[PBEsol+D3(BJ)] GaBAs2(11-20) slab in P3m1, 7.3 Å slab: E_vac − E_VBM = 4.9 eV
[HSE06] PdRbCsS2(010) slab in Imm2, 11.0 Å slab: E_vac − E_VBM = 4.5 eV